Calculated properties

When As11Si3 (Pm, No. 6) is calculated with r²SCAN+rVV10, the V/N is 23.6 Å³ per atom.

We ran r2SCAN on S4SnSr3 (Pm-3m, No. 221) and found that its crystallographic density D_x is 3.94 g/cm³, its energy relative to competing phases is 27 meV per atom and its energy of cohesion is 4.51 eV/atom.

When MgN3Zr2 (C2/m, No. 12) is calculated with r2SCAN, the bulk modulus is 220 GPa.

We ran r2SCAN on a (111) slab of InSbTa6 (Pm-3, No. 200) and found that its surface energy σ is 2.06 J/m^2.

When P3Se10Tb12 (R3, No. 146) (wavelength: 555, thickness: 200) is calculated with r2SCAN, the a* is 21, the CIELAB yellow-blue coordinate b* is -18, the C* is 27, the solar absorptance of a flat surface is 53 %, the visible light transmittance of a film 200 nm thick is 9 % and the spectral bandwidth of optical hyperbolicity is 0.00 eV.

When O8S6Si4W3 (P-62m, No. 189) (temperature: 300, mass of: S, mass: 184.0) is calculated with Boltzmann equation in r²SCAN+rVV10, with S's mass set to 184, the r2SCAN Boltzmann-transport lattice thermal conductivity κ_lat at room temperature, averaged over x, y and z, with the mass of one element artificially changed is 33.82 W/m-K, the r2SCAN BTE isotope-pure κ_ph at room temperature, averaged over directions, with one element assigned a different mass is 34.43 W/m-K, the r²SCAN BTE mode-averaged phonon linewidth normalized by frequency at room temperature with mass substitution on one element is 1.08 %, the coherence fraction κ_C/(κ_P + κ_C) at room temperature from r2SCAN BTE calculations with one element's mass modified is 2.07 %, the r2SCAN BTE 4ph share of heat-carrying phonon scattering at room temperature with mass substitution on one element is 4.2 % and the κ-weighted median phonon MFP at room temperature with mass substitution on one element (Boltzmann transport, r2SCAN meta-GGA) is 138.7 nm.

When HfSSe2 (P21/m, No. 11) (carriers: both) is calculated with HSE06, the p-type Fermi surface complexity factor calculated with the HSE06 hybrid functional is 2.8, the assured hole complexity factor calculated with the HSE06 hybrid functional is 2.8, the min[E_VB1(k) − E_VB2(k)] for the top two valence bands near the VBM (HSE06) is 0.06 eV, the directional contrast between electrons and holes in HSE06 is 43.2 and the heavier-carrier mean m* from HSE06 is 1.47 mₑ.

We ran r2SCAN on Bi2Rh (P-1, No. 2) and found that its intraband plasma energy at the r2SCAN level is 1.77 eV, its ρ(300 K) for 8 nm × 8 nm wire from r2SCAN is 135.3 micro-ohm cm, its phonon contribution to the resistivity at 77 K (Ziman formula, r2SCAN meta-GGA) is 12.45 micro-ohm cm, its Drude momentum relaxation time at room temperature calculated with r²SCAN is 26.1 fs, its phonon-limited temperature coefficient of resistivity α (r2SCAN, 300 K) is 0.344 % per K and its resistivity anisotropy ρ_max/ρ_min is 2.08.